Calculated properties

When CH<sub>3</sub>CH<sub>2</sub>CH on the (211) surface of iridium is calculated with rev-vdW-DF2, the shortest interfacial C–Ir bond, adsorbate C to surface Ir is 2.07 Å, the maximum C-H bond length within the adsorbate is 1.11 Å and the longest C-C bond length in the adsorbate is 1.53 Å.